Compound & Space group & observed & Theory & Remark & Result \\
\hline
W3Mn8Al & P3m1 & - & r²SCAN & - & ⟨V_Bader⟩(W) 17.6 Å³; ⟨V_Bader⟩(Mn) 11.9 Å³; ⟨V_Bader⟩(Al) 9.4 Å³ \\
Ba2RhF8 & C2/m & - & HSE06 & - & calculated band gap Eg 2.35 eV \\
CoNi6Zn3 & P21/m & - & r²SCAN & - & plasma frequency 4.40 eV; root mean square (RMS) electron velocity on the Fermi surface 3.48 ×10⁵ m/s; λ × ρ0 12.5 ×10⁻¹⁶ Ω m²; lowest Drude plasma frequency 3.92 eV; max. plasma freq. 4.72 eV; product of resistivity and electron mean free path along the most favourable axis 10.8 ×10⁻¹⁶ Ω m² \\
MnNi2Pd8 & C2/m & - & r²SCAN & - & Mn local moment 4.16 μ_B; Ni local moment 1.17 μ_B \\
Na2CoGeO4 & Pmn21 & Na2CoGeO4 (Pc): Néel temperature = 4 K & r²SCAN+U & - & antiferromagnetic transition temperature 2.3 K; mean-field critical temperature 5.2 K; Weiss constant θ -4.5 K; bandwidth of the spin-wave dispersion 0.96 meV; maximum magnon velocity 0.79 km/s; slowest spin-wave velocity vsw 0.15 km/s \\
GaAlV2O6 & R3 & - & r²SCAN+U & - & magnetic moment 0.40 Bohr magnetons per atom \\
CsAu3Te2 & P-3m1 & - & HSE06 & - & calculated band gap Eg 2.46 eV \\
SrCa6Zn2 & C2/m & - & r²SCAN & - & calculated band gap Eg 0.00 eV \\
SrAu2Ga & Pnma & - & r²SCAN & - & minimum gold–gallium bond distance d_min 2.61 angstrom; minimum strontium–gold bond distance d_min 3.19 angstrom \\
MgPdSi & P21/c & - & r²SCAN & - & Pd 4d PDOS at EF (states/eV/Pd atom) 0.14; Si 3p PDOS at EF (states/eV/Si atom) 0.35 \\
CsK2TcBr8 & P2/m & - & r²SCAN+rVV10 & - & largest sphere-integrated spin magnetisation 2.17 μ_B \\
Sc7Sb2Te2 & Imm2 & - & r²SCAN & metallic, and in good metals electrons carry most of the heat & Pugh ratio (K/G) 2.09; compressional wave velocity 4.81 km/s; transverse sound velocity 2.60 km/s; average speed of sound 2.90 km/s; Debye temperature θD 300 K; κL,min 0.67 W/(m·K) \\
La5RuGe2 & Pbam & - & r²SCAN & - & imaginary part of the interband dielectric function at 0.5 eV 50; imaginary part of the interband dielectric function at 0.75 eV 31; imaginary part of the interband dielectric function at 1 eV 27; imaginary part of the interband dielectric function at 1.25 eV 24; imaginary part of the interband dielectric function at 1.5 eV 22; imaginary part of the interband dielectric function at 2 eV 19 \\
RaSr2Sb2 & P-3m1 & - & HSE06 & - & calculated band gap Eg 1.86 eV \\
Pd2ZnAl2 & P4/mbm & - & r²SCAN & - & real permittivity ε′ at 633 nm 2.6; ε″(633 nm) 30 \\
Sc2Ni3CuSi4 & P-4m2 & - & r²SCAN & - & elastic constant C11 244 GPa; elastic constant C12 72.3 GPa; elastic constant C13 136 GPa; elastic constant C33 218 GPa; elastic constant C44 76.0 GPa; elastic constant C66 61.4 GPa \\